DFT results

Within DFT-r2SCAN, monoclinic FeGe is found to have a Fe 3d contribution to N(E_F) in states per eV per Fe atom of 0.61, a Ge 4s contribution to N(E_F) in states per eV per Ge atom of 0.056 and a Ge 4p contribution to N(E_F) in states per eV per Ge atom of 0.19. V4O7F5 (space group No. 1) was studied in r²SCAN+U, where its C24 equals -9.1 GPa, its C25 equals -2.2 GPa, its C26 equals 2.2 GPa, its C34 equals -5.8 GPa, its C35 equals -1.6 GPa and its C36 equals -1.4 GPa. TlGd(PO4)2 (space group No. 119) was studied in DFT-r2SCAN, where its number of electrons in occupied 4f states per Gd atom equals 7.1, its centroid of the occupied Gd 4f PDOS (E_VBM = 0) equals -1.78 eV, its number of electrons in occupied 3p states per P atom equals 1.0, its centroid of the occupied P 3p PDOS (E_VBM = 0) equals -4.81 eV, its number of electrons in occupied 2p states per O atom equals 5.0 and its centroid of the occupied O 2p PDOS (E_VBM = 0) equals -2.53 eV. Within DFT-r2SCAN, BaCaLa2In4 (space group No. 166) is found to have an interband contribution to ε_2 at 3 eV of 6.5 and an interband contribution to ε_2 at 5 eV of 5.4. CsLiSi2O5 (space group No. 4) was studied in DFT-r2SCAN, where its electron mass 8° off the ab-plane normal equals 0.46 m_e, its b-axis electron effective mass equals 0.47 m_e and its electron effective mass at 8° from the a axis equals 0.50 m_e. Within DFT-r2SCAN, Y3InO (space group No. 15) is found to have an optical reflectivity R at 450 nm of 47 %, an optical reflectivity R at 550 nm of 44 %, an optical reflectivity R at 633 nm of 48 % and an optical reflectivity R at 650 nm of 49 %. CoPd3Cu2 (space group P4/mmm) was studied in DFT-r2SCAN, where its V_zz(Co) equals -5.40 ×10²¹ V/m², its asymmetry parameter of the electric field gradient at Co equals 0.00, its magnitude of e²qQ/h at the Co site equals 54.8 MHz, its highest zero-field quadrupole resonance frequency of the Co nuclei equals 11.8 MHz, its V_zz(Cu) equals -0.90 ×10²¹ V/m² and its asymmetry parameter of the electric field gradient at Cu equals 0.00. Nb4Ru5Zn (space group No. 123) was studied in DFT-r2SCAN, where its V_zz(Zn) equals -2.22 ×10²¹ V/m², its asymmetry parameter of the electric field gradient at Zn equals 0.00, its magnitude of e²qQ/h at the Zn site equals 6.54 MHz and its highest zero-field quadrupole resonance frequency of the Zn nuclei equals 1.96 MHz. Within DFT-r2SCAN, Mg4AgAl (space group I422) is found to have an E_form of -0.07 eV/atom. Li2ZrWN4 (space group Pmn21) was studied in DFT-r2SCAN, where its Bader volume averaged over Li sites equals 3.1 Å^3, its Bader volume averaged over Zr sites equals 11.9 Å^3, its Bader volume averaged over W sites equals 11.4 Å^3 and its Bader volume averaged over N sites equals 16.8 Å^3. Within DFT-r2SCAN, CaBiRh2O6 (space group R3) is found to have a Bader volume averaged over Ca sites of 11.6 Å^3, a Bader volume averaged over Bi sites of 16.2 Å^3, a Bader volume averaged over Rh sites of 11.6 Å^3 and a Bader volume averaged over O sites of 11.3 Å^3. Ba2Sr6Pd (space group No. 225) was studied in DFT-r2SCAN, where its mass per unit volume equals 3.16 g/cc. MgAl (space group No. 51) was studied in DFT-r2SCAN, where its V_zz(Mg) equals 0.21 ×10²¹ V/m², its asymmetry parameter of the electric field gradient at Mg equals 0.47, its magnitude of e²qQ/h at the Mg site equals 0.998 MHz, its highest zero-field quadrupole resonance frequency of the Mg nuclei equals 0.288 MHz, its V_zz(Al) equals -0.33 ×10²¹ V/m² and its asymmetry parameter of the electric field gradient at Al equals 0.62. RbV3O6(SeO3)2 (space group No. 173) was studied in DFT-r2SCAN, where its mean Bader effective charge Q_B of Rb equals 0.92 e, its mean Bader effective charge Q_B of V equals 2.32 e, its mean Bader effective charge Q_B of Se equals 2.15 e and its mean Bader effective charge Q_B of O equals -1.02 e. Mg2Ir3Sn (space group No. 166) was studied in DFT-r2SCAN, where its perceptual lightness L* equals 82, its CIE a* equals -1, its CIELAB b* equals 2 and its colour coordinate C* (CIELAB) equals 3. Within DFT-r2SCAN, Ti5VGa6 (space group No. 71) is found to have a number of electrons in occupied 3d states per Ti atom of 3.0, an occupied Ti 3d band center relative to the Fermi level of -1.59 eV, a number of electrons in occupied 3d states per V atom of 3.9, an occupied V 3d band center relative to the Fermi level of -1.60 eV, a number of electrons in occupied 4s states per Ga atom of 1.1 and an occupied Ga 4s band center relative to the Fermi level of -7.09 eV.